Computed values

- Hf₂NbCN₂ (space group I4mm), Zr_Hf (next to 4 C and 2 N), 1 of 10 replaced: PBEsol substitutional energy 0.09 eV
- YbCu₂Si₂, (100) film, approximately 8 Å thick, with Pt on the outermost Cu sites: SOGGA N(E) within ~0.2 eV of E_F 0.562 states/eV per atom
- Cd₂Hg₂Zn₃Te₇ (space group Cm), Bi_Te (site 2 of 7), 1 of 21 replaced: r²SCAN substitutional energy 1.84 eV
- Pt₅Ag₃ (space group Cm), Al_Pt (site 1 of 3), 1 of 20 replaced: r²SCAN N(E) within ~0.4 eV of E_F 0.643 states/eV per atom
- La₂Pt₆Zn (space group P-3m1): PET-MAD-S 1.6 (machine-learned potential) G_Hill 38.24 GPa, modulus of elasticity (Hill average) 104.0 GPa, elastic constant C11 200.9 GPa, elastic constant C12 88.53 GPa, elastic constant C13 98.82 GPa, elastic constant C33 151.8 GPa
- LiZrCu₂Au₂ (space group Imm2): MACE-MPA-0 (machine-learned potential) enthalpy of formation -0.23 eV/atom
- (010) Sc₃GaAlN₅ surface (space group Imm2), thickness t = 6.6 Å: PBEsol VBM depth below vacuum 4.10 eV
- (111) Ba₂MgH₆ surface (space group Fm-3m), thickness t = 13.8 Å: HSE06 VBM depth below vacuum 4.34 eV
- GaAl4PAs4 (space group Imm2), (010) surface, 10.0 Å film: HSEsol calculated E_g 1.49 eV
- Co3Ag2Cu2 (space group R3m), (11-20) surface, 3.9 Å film: r²SCAN surface formation energy 1.56 J/m2
- Co21Ga2B6 (space group Fm-3m), P substituting for B, 1 in 6: r²SCAN substitutional energy -0.43 eV
- Mo₃Al₂C (space group P4₁32), Cr_Mo, 1 of 12 replaced: MACE-MPA-0 (machine-learned potential) substitutional energy 0.01 eV
- MnCoGe (space group Pnma), (001) surface, 7.0 Å film: r²SCAN magnetization M 1.60 μB per atom
- Pd₂InF₈ (space group C2/m), O_F (site 3 of 3), 1 of 24 replaced: r²SCAN substitutional energy 2.73 eV
- Hf₂AgCu (space group P4mm), Bᵢ×, 32-site supercell: r²SCAN N(E) within ~0.4 eV of E_F 0.443 states/eV per atom
- (010) CaBiO₃ surface (space group P2₁/c), thickness t = 9.0 Å: HISS (remark: doubtful: it includes the strain energy of another functional's geometry) surface formation energy 0.68 J/m2
- HfPt2S2Se4 (space group C2/m): rVV10 K_0 40 GPa
- NiCu₈Ga₆ (space group R-3): LDA N(E) within ~0.4 eV of E_F 0.313 states/eV per atom
- (100) In₆PSb₅ surface (space group C2), thickness t = 20.4 Å: r²SCAN E_vac − E_CBM 4.21 eV
- TiRh5Ga4 (space group P4/mmm), (101) surface, 11.5 Å film: HISS (remark: doubtful: it includes the strain energy of another functional's geometry) surface formation energy 2.34 J/m2
- (001) Mg₃MoN₃ surface (space group Cmcm), thickness t = 11.1 Å: PBEsol electron work function 3.44 eV
- Sr2UNiO6 (space group Fm-3m): TM enthalpy of formation -2.74 eV/atom
- Cr₉Li₂Si₁₆ (space group P1), widely separated impurity pair: r2SCAN+rVV10 (remark: doubtful: it includes the strain energy of another functional's geometry) binding energy E_b of the defect pair (negative for attraction) 0.159 eV
- VW₂ (space group I4/mmm), Sn_V, 1 of 9 replaced: BEEF-vdW N(E) within ~0.4 eV of E_F 0.634 states/eV per atom
- KAuS₃ (space group C2/c): HSE06 enthalpy of formation -0.50 eV/atom
- (100) Au₂PdSn surface (space group I-4m2), thickness t = 6.1 Å: r²SCAN surface formation energy 0.92 J/m2
- Sn₂GeN₄ (space group Imma): PBEsol K_0 189 GPa
- Cd₃Se₂Te (space group Cc): HSE06 calculated lowest direct bandgap 1.432 eV
- In3Se2 (space group R-3m), (10-11) surface, 7.0 Å film: HSE06 (remark: doubtful: it includes the strain energy of another functional's geometry) surface formation energy 0.45 J/m2
- Ga₂Se₃ (space group C2/m), sheet, 1-layer slab: LDA electron effective mass m* 0.19 m_e
- Ni9Sn2Sb (space group I4/mmm), neutral Sn vacancy, 48-atom cell, from the pure elements: PET-OMat-S (machine-learned potential) E_f 2.81 eV
- (010) Cs₂LiSb surface (space group Cmcm), thickness t = 21.8 Å: HISS E_vac − E_CBM 2.05 eV